Cl on O's site in amorphous In-Ga oxide (In:Ga = 1:2), at an O site originally bonded to Ga at 1.83 Å, In at 2.06 Å, In at 2.15 Å, Fermi level at the conduction band minimum, against ½Cl2 and ½O2 by HSE06 hybrid DFT (remark: a learned potential made the glass; not checked against measurements; one site in one model) → E^f (q = +1) 2.29 eV, E^f (q = -1) 3.00 eV
zinc blende indium(III) antimonide, germanium replacing indium (Ge_In), atoms exchanged with reservoirs of the pure elements by r2SCAN+rVV10 with HSE06 band edges (remark: an unsure finite-size correction; not checked against measurements) → formation energy with the Fermi level at midgap 0.83 eV, thermodynamically stable charge state at E_F = E_VBM + E_g/2 1 e